Simulation summary

compound, system, theory, H–Y bond length at the defect [Å], total spin magnetic moment [μB]
α-calcium fluoride, "Y at the Ca position complexed with a H interstitial defect (Y_{Ca}–H_{i}), charge state 0, C_4v symmetry", r2SCAN meta-GGA, 2.212, 0